Crystal, Theory, Remark, Static k value
amorphous Hf51Ti25Si12Ta12 oxide, DFT (r2SCAN), a learned potential made the glass, 16.0
TiO2-Nb2O5-SiO2 glass (molar ratio 80.2:9.9:9.9), DFT (r2SCAN), a learned potential made the glass, 24.5
In2O3-SnO2-SiO2 glass (molar ratio 65.3:24.8:9.9), DFT (r2SCAN), a learned potential made the glass, 15.4
Mg0.45Si0.39B0.16O0.67N0.53 glass, DFT (r2SCAN), a learned potential made the glass, 8.06
Si0.62Ba0.38O0.88N0.49 glass, DFT (r2SCAN), a learned potential made the glass, 11.7
TiO2-Al2O3-GeO2 glass (molar ratio 59.8:22:18.3), DFT (r2SCAN), a learned potential made the glass, 15.7
SiO2-La2O3 glass (molar ratio 97.4:2.6), DFT (r2SCAN), a learned potential made the glass, 4.27
amorphous Ge70Ta15Zn15 oxide, DFT (r2SCAN), a learned potential made the glass, 8.42
Te52As26Ge22 glass, DFT (r2SCAN), a learned potential made the glass, 18.7
Se61Sb30Ge9 glass, DFT (r2SCAN), a learned potential made the glass, 23.7
Al0.34B0.34Si0.32O0.99N0.45 glass, DFT (r2SCAN), a learned potential made the glass, 6.42
SiO2-CaO glass (molar ratio 64:36), DFT (r2SCAN), a learned potential made the glass, 6.98
Y2O3-ZrO2-Nb2O5 glass (molar ratio 42.3:46.2:11.5), DFT (r2SCAN), a learned potential made the glass, 20.9
SiO2-MgO-B2O3 glass (molar ratio 61.5:35.9:2.6), DFT (r2SCAN), a learned potential made the glass, 5.63
amorphous Si46Sr27Zr20Al7 oxynitride with 41% N, DFT (r2SCAN), a learned potential made the glass, 12.7
amorphous In52Si30Zn18 oxide, DFT (r2SCAN), a learned potential made the glass, 10.9
B2O3-Al2O3 glass (molar ratio 54:46), DFT (r2SCAN), a learned potential made the glass, 5.59
HfO2-MgO glass (molar ratio 70:30), DFT (r2SCAN), a learned potential made the glass, 16.9
"In2O3-ZnO glass (40.8 mol% In2O3, balance ZnO)", DFT (r2SCAN), a learned potential made the glass, 14.8
Al2O3-HfO2-Ta2O5-TiO2 glass (molar ratio 27.4:46.6:9.6:16.4), DFT (r2SCAN), a learned potential made the glass, 15.1
ZnO-Ga2O3-GeO2 glass (molar ratio 72.2:11.1:16.7), DFT (r2SCAN), a learned potential made the glass, 11.4
HfO2-TiO2-ZrO2 glass (molar ratio 45:39:16), DFT (r2SCAN), a learned potential made the glass, 21.9
Si0.68Al0.26B0.06O0.83N0.68 glass, DFT (r2SCAN), a learned potential made the glass, 6.93
Te39Se38Ge12Sn11 glass, DFT (r2SCAN), a learned potential made the glass, 18.8